Calculated properties

Within r2SCAN+rVV10, CdAlAsSe in R3m is found to have a band centre from the valence band top (filled shells, As 4p) of -2.12 eV, an electrons per atom (filled shells, Se 4p) of 5.0 and a band centre from the valence band top (filled shells, Se 4p) of -2.49 eV.

Cs₂UAs₂S₆ in C2/m was studied in r2SCAN+rVV10, where its band centre from the valence band top (filled shells, As 4s) equals -10.17 eV, its electrons per atom (filled shells, As 4p) equals 2.9, its electrons per atom (filled shells, S 3p) equals 4.5 and its band centre from the valence band top (filled shells, S 3p) equals -1.89 eV.

C₉H₇I₂Mo in P-1 was studied in r2SCAN+rVV10, where its band centre from the valence band top (filled shells, I 5p) equals -2.98 eV.

Within r2SCAN+rVV10, Tl5Te2Cl in I4/mcm is found to have a band centre from the valence band top (filled shells, Te 5p) of -2.25 eV, an electrons per atom (filled shells, Cl 3p) of 5.5 and a band centre from the valence band top (filled shells, Cl 3p) of -3.34 eV.

Pb₂NiCl₆ in P2₁/c was studied in r2SCAN+U+rVV10, where its band centre from the valence band top (filled shells, Cl 3p) equals -1.76 eV.

K2LiGeBr5 in Cmc21 was studied in r2SCAN+rVV10, where its band centre from the valence band top (filled shells, Br 4p) equals -1.80 eV.

KPbGaTe3 in Cmcm was studied in r2SCAN+rVV10, where its band centre from the valence band top (filled shells, Ga 4s) equals -6.97 eV, its electrons per atom (filled shells, Ga 4p) equals 1.9, its electrons per atom (filled shells, Te 5s) equals 1.7, its band centre from the valence band top (filled shells, Te 5s) equals -10.83 eV, its electrons per atom (filled shells, Te 5p) equals 4.5 and its band centre from the valence band top (filled shells, Te 5p) equals -2.19 eV.

Within r2SCAN, La₂CuInSe₅ in Pnma is found to have a band centre from the valence band top (filled shells, In 5s) of -6.00 eV, an electrons per atom (filled shells, In 5p) of 1.6, an electrons per atom (filled shells, Se 4p) of 4.6 and a band centre from the valence band top (filled shells, Se 4p) of -2.64 eV.